Computed values

LaNiO3 in R-3c, H substituting for O, 1 in 24
functional: hybrid DFT (HSE06)
remark: doubtful: the cells may differ in a second way, such as a distortion that only some of them made, so their differences needn't come from the stated change
density of states within about 0.4 eV of the Fermi energy: 0.055 states/eV per atom
largest on-site spin moment: 1.483 μ_B

Ag2NiO2 in R-3m, N substituting for O, 12.5% N
functional: DFT (PBEsol)
density of states within about 0.4 eV of the Fermi energy: 0.407 states/eV per atom
spin polarisation in the vicinity of the Fermi level: 17.31 %
largest on-site spin moment: 0.616 μ_B

Nb4O5 in P42/nmc, N substituting for O (site 1 of 2), 1 in 20
functional: HSE12
density of states within about 0.4 eV of the Fermi energy: 0.169 states/eV per atom

Al$_3$Ir$_2$ in P$\bar{3}$m1, trigonal, $\mathrm{Al_{i}}^{0}$ center, simulation box of 45 atoms
functional: SCAN+rVV10
density of states within about 0.4 eV of the Fermi energy: 0.455 states/eV per atom

cobalt aluminide in P2$_1$3, cubic
functional: LDA (VWN)
density of states within about 0.4 eV of the Fermi energy: 0.948 states/eV per atom

VWNb$_3$C$_5$ in R3m, rhombohedral, $\mathrm{Nb_{V}}^{0}$ center, simulation box of 40 atoms
functional: DFT (PBEsol)
density of states within about 0.4 eV of the Fermi energy: 0.417 states/eV per atom

NiCu6Zn in P4/mmm, Ag substituting for Cu (site 1 of 2), 1 in 24
functional: DFT (r2SCAN)
density of states within about 0.4 eV of the Fermi energy: 0.348 states/eV per atom

MoNbSSe$_3$ in Pmm2, orthorhombic
functional: HSE06+D3(BJ)
density of states within about 0.4 eV of the Fermi energy: 0.324 states/eV per atom

Al$_4$CuTi in I4/mmm, tetragonal
functional: MS2
density of states within about 0.4 eV of the Fermi energy: 0.727 states/eV per atom

Mn$_2$LaBSi$_2$ in P4/mmm, tetragonal, $\mathrm{C_{B}}$ center, substituted fraction x = 1/4
functional: MVS
remark: doubtful: the result may owe much to the strain of another method's geometry
density of states within about 0.4 eV of the Fermi energy: 0.439 states/eV per atom
spin polarisation in the vicinity of the Fermi level: -23.03 %
net spin magnetization integrated over the cell: 19.76 μ_B
largest on-site spin moment: 2.801 μ_B

Fe$_3$UB$_2$ in P6/mmm, hexagonal
functional: DFT (r2SCAN)
density of states within about 0.4 eV of the Fermi energy: 0.604 states/eV per atom

Al$_3$NiPtRh in P4mm, tetragonal, $\mathrm{Fe_{Al}}$ center (14-fold site), 16.7% Fe doping
functional: DFT (PBEsol)
density of states within about 0.4 eV of the Fermi energy: 0.558 states/eV per atom
spin polarisation in the vicinity of the Fermi level: -28.05 %
net spin magnetization integrated over the cell: 3.534 μ_B
largest on-site spin moment: 2.883 μ_B